Calculated properties

1. ThCe₂O₆ [Immm, orthorhombic]: r2SCAN shear modulus 82 GPa, modulus of elasticity 215 GPa
2. PtCo₂ [C2/m, monoclinic]: r2SCAN shear modulus 82 GPa, modulus of elasticity 220 GPa
3. Y8C3 [R-3m]: r2SCAN+D4 shear modulus 23 GPa, modulus of elasticity 61 GPa
4. In₄CdAs₄S [R3m, rhombohedral]: r2SCAN+rVV10 shear modulus 26 GPa, modulus of elasticity 68 GPa
5. WTa [Fd-3m, cubic]: r2SCAN shear modulus 75 GPa, modulus of elasticity 206 GPa
6. LiCa2AsSe [P63/mmc]: r2SCAN+rVV10 shear modulus 39 GPa, modulus of elasticity 93 GPa
7. Ga₇AgGd₈O₂₄ [P2₁/m, monoclinic]: r2SCAN shear modulus 76 GPa, modulus of elasticity 200 GPa
8. PdSi₂₃O₄₈ [C2, monoclinic]: r2SCAN shear modulus 35 GPa, modulus of elasticity 80 GPa
9. AlInLi₂TeSe₃ [Pc, monoclinic]: r2SCAN+rVV10 shear modulus 16 GPa, modulus of elasticity 41 GPa
10. Mg16Al13 [I-43m]: r2SCAN shear modulus 29 GPa, modulus of elasticity 75 GPa
11. molybdenum monoboride [I4₁/amd, tetragonal]: r2SCAN shear modulus 218 GPa, modulus of elasticity 534 GPa [expt.: Young's modulus 345 GPa (α, 298 K)]
12. W₉Ta₂N₁₈ [P-62m, hexagonal]: r2SCAN shear modulus 198 GPa, modulus of elasticity 485 GPa